Formula; Space group; Theory; Result
Sr8Rh2Pd; P-1, triclinic; DFT-r2SCAN; "per-atom electron population of the occupied Rh(4d) states 9.0; DOS-weighted average of E − EF over occupied Rh 4d states -1.63 eV; per-atom electron population of the occupied Pd(4d) states 9.8; DOS-weighted average of E − EF over occupied Pd 4d states -2.87 eV"
Tl2Sr3Br8; C2/m, monoclinic; r²SCAN+rVV10; "per-atom electron population of the occupied Tl(6s) states 2.0; occupied Tl 6s band center relative to the valence band maximum -3.10 eV; per-atom electron population of the occupied Tl(6p) states 0.7; per-atom electron population of the occupied Br(4p) states 5.7; occupied Br 4p band center relative to the valence band maximum -1.34 eV"
Pt6InAs; P4/mmm; DFT-r2SCAN; "per-atom electron population of the occupied As(4s) states 1.8; DOS-weighted average of E − EF over occupied As 4s states -11.68 eV; per-atom electron population of the occupied As(4p) states 3.1; DOS-weighted average of E − EF over occupied As 4p states -6.01 eV"
TiFe22B6; Fm-3m, cubic; DFT-r2SCAN; "per-atom electron population of the occupied Ti(3d) states 2.9; DOS-weighted average of E − EF over occupied Ti 3d states -2.48 eV; per-atom electron population of the occupied Fe(3d) states 6.7; DOS-weighted average of E − EF over occupied Fe 3d states -2.77 eV; per-atom electron population of the occupied B(2p) states 2.9; DOS-weighted average of E − EF over occupied B 2p states -4.41 eV"
NiRh3As2; Ibam, orthorhombic; DFT-r2SCAN; "per-atom electron population of the occupied Ni(3d) states 8.9; DOS-weighted average of E − EF over occupied Ni 3d states -2.00 eV; per-atom electron population of the occupied Rh(4d) states 8.3; DOS-weighted average of E − EF over occupied Rh 4d states -2.51 eV; per-atom electron population of the occupied As(4s) states 1.5; DOS-weighted average of E − EF over occupied As 4s states -12.63 eV"
Nd3AgSiSe7; P63, hexagonal; r²SCAN+rVV10; "per-atom electron population of the occupied Ag(4d) states 9.7; occupied Ag 4d band center relative to the valence band maximum -3.96 eV; per-atom electron population of the occupied Nd(5d) states 1.8; per-atom electron population of the occupied Si(3p) states 2.3; per-atom electron population of the occupied Se(4p) states 4.6; occupied Se 4p band center relative to the valence band maximum -2.33 eV"
CuPdP2O7; C2, monoclinic; r²SCAN+U; "per-atom electron population of the occupied O(2p) states 5.0; occupied O 2p band center relative to the valence band maximum -4.40 eV"
La2PdPt3In2; P3m1, trigonal; DFT-r2SCAN; "per-atom electron population of the occupied La(5d) states 2.1; DOS-weighted average of E − EF over occupied La 5d states -2.79 eV; per-atom electron population of the occupied La(4f) states 0.2; DOS-weighted average of E − EF over occupied La 4f states -2.41 eV; per-atom electron population of the occupied Pd(4d) states 9.3; DOS-weighted average of E − EF over occupied Pd 4d states -3.03 eV"
Rh2MnSi; P4/mmm, tetragonal; DFT-r2SCAN; "per-atom electron population of the occupied Rh(4d) states 8.5; DOS-weighted average of E − EF over occupied Rh 4d states -3.32 eV; per-atom electron population of the occupied Mn(3d) states 5.5; DOS-weighted average of E − EF over occupied Mn 3d states -3.34 eV; per-atom electron population of the occupied Si(3p) states 2.7; DOS-weighted average of E − EF over occupied Si 3p states -5.41 eV"
ScIr6Ga5; Immm, orthorhombic; DFT-r2SCAN; "per-atom electron population of the occupied Sc(3d) states 1.9; DOS-weighted average of E − EF over occupied Sc 3d states -3.90 eV; per-atom electron population of the occupied Ir(5d) states 8.1; DOS-weighted average of E − EF over occupied Ir 5d states -3.76 eV; per-atom electron population of the occupied Ga(4s) states 1.0; DOS-weighted average of E − EF over occupied Ga 4s states -8.80 eV"
MgMnB4; Pbam, orthorhombic; DFT-r2SCAN; "per-atom electron population of the occupied Mn(3d) states 5.7; DOS-weighted average of E − EF over occupied Mn 3d states -3.25 eV; per-atom electron population of the occupied B(2p) states 2.8; DOS-weighted average of E − EF over occupied B 2p states -5.12 eV"
Zr2NiAl; P21/m, monoclinic; DFT-r2SCAN; "per-atom electron population of the occupied Zr(4d) states 3.2; DOS-weighted average of E − EF over occupied Zr 4d states -2.01 eV; per-atom electron population of the occupied Ni(3d) states 8.8; DOS-weighted average of E − EF over occupied Ni 3d states -2.29 eV; per-atom electron population of the occupied Al(3p) states 2.4; DOS-weighted average of E − EF over occupied Al 3p states -2.60 eV"
Y2AgZn3Ga4; P-4m2; DFT-r2SCAN; "per-atom electron population of the occupied Ga(4s) states 1.3; DOS-weighted average of E − EF over occupied Ga 4s states -6.76 eV; per-atom electron population of the occupied Ga(4p) states 2.8; DOS-weighted average of E − EF over occupied Ga 4p states -3.03 eV"
MnCu5Ge2; P4/mmm, tetragonal; DFT-r2SCAN; "per-atom electron population of the occupied Ge(4p) states 3.4; DOS-weighted average of E − EF over occupied Ge 4p states -4.28 eV"
Sr3MgNb2O9; P-3m1, trigonal; DFT-r2SCAN; "per-atom electron population of the occupied Nb(4d) states 2.6; occupied Nb 4d band center relative to the valence band maximum -3.64 eV; per-atom electron population of the occupied O(2p) states 5.1; occupied O 2p band center relative to the valence band maximum -2.06 eV"
Zr4FePt; P4/mcc; DFT-r2SCAN; "per-atom electron population of the occupied Zr(4d) states 3.1; DOS-weighted average of E − EF over occupied Zr 4d states -1.54 eV; per-atom electron population of the occupied Fe(3d) states 6.8; DOS-weighted average of E − EF over occupied Fe 3d states -2.35 eV; per-atom electron population of the occupied Pt(5d) states 8.8; DOS-weighted average of E − EF over occupied Pt 5d states -4.23 eV"
LaGe2; Cmmm, orthorhombic; DFT-r2SCAN; "per-atom electron population of the occupied La(5d) states 2.1; DOS-weighted average of E − EF over occupied La 5d states -2.40 eV; per-atom electron population of the occupied La(4f) states 0.2; DOS-weighted average of E − EF over occupied La 4f states -1.43 eV; per-atom electron population of the occupied Ge(4s) states 1.4; DOS-weighted average of E − EF over occupied Ge 4s states -8.63 eV"
AcO(OH); P21; DFT-r2SCAN; "per-atom electron population of the occupied Ac(6d) states 1.1; occupied Ac 6d band center relative to the valence band maximum -1.72 eV; per-atom electron population of the occupied Ac(5f) states 0.4; occupied Ac 5f band center relative to the valence band maximum -1.28 eV; per-atom electron population of the occupied O(2p) states 4.8; occupied O 2p band center relative to the valence band maximum -1.66 eV"
LuCr2Si2; I4/mmm, tetragonal; DFT-r2SCAN; "per-atom electron population of the occupied Si(3p) states 3.1; DOS-weighted average of E − EF over occupied Si 3p states -3.27 eV"
ScPd6Ga; Cmmm; DFT-r2SCAN; "per-atom electron population of the occupied Ga(4p) states 2.0; DOS-weighted average of E − EF over occupied Ga 4p states -3.86 eV"
La2Cu3Sn6; Cmcm; DFT-r2SCAN; "per-atom electron population of the occupied Sn(5s) states 1.4; DOS-weighted average of E − EF over occupied Sn 5s states -7.42 eV; per-atom electron population of the occupied Sn(5p) states 2.8; DOS-weighted average of E − EF over occupied Sn 5p states -2.68 eV"
BaGa2Ge2; Cmcm, orthorhombic; DFT-r2SCAN; "per-atom electron population of the occupied Ba(5p) states 5.9; DOS-weighted average of E − EF over occupied Ba 5p states -14.37 eV; per-atom electron population of the occupied Ga(4s) states 1.1; DOS-weighted average of E − EF over occupied Ga 4s states -6.92 eV; per-atom electron population of the occupied Ga(4p) states 2.2; DOS-weighted average of E − EF over occupied Ga 4p states -3.68 eV"
Fe2Pd5Zn; Pbam; DFT-r2SCAN; "per-atom electron population of the occupied Fe(3d) states 6.4; DOS-weighted average of E − EF over occupied Fe 3d states -3.90 eV; per-atom electron population of the occupied Pd(4d) states 9.4; DOS-weighted average of E − EF over occupied Pd 4d states -3.15 eV; per-atom electron population of the occupied Zn(3d) states 10; DOS-weighted average of E − EF over occupied Zn 3d states -7.26 eV"
SrS2O7; P-1, triclinic; DFT-r2SCAN; "per-atom electron population of the occupied S(3p) states 1.3; occupied S 3p band center relative to the valence band maximum -6.04 eV; per-atom electron population of the occupied O(2p) states 4.9; occupied O 2p band center relative to the valence band maximum -2.63 eV"